Computed values

Compound & System & Method & Quadrupolar coupling constant C$_Q$ of ¹¹⁵In [MHz] & Quadrupolar asymmetry parameter η$_Q$ & Voronoi spin population of the atom [electrons] & Integrated s spin density inside the atomic PAW sphere [electrons] & Integrated p spin density inside the atomic PAW sphere [electrons] & d-orbital spin population in the atom's PAW sphere [electrons] \\
\hline
cubic diindium trioxide & substitutional gallium impurity at the indium site, charge +1, spin 1/2, on the In site with 6 O at a mean 2.18 Å, about C1 symmetry, nucleus: In with 6 O at 2.11 to 2.34 Å, 2.34 Å from the atom with the most spin & HSE06 & 202 & 0.55 & -0.005 & -0.002 & -0.004 & -0.001 \\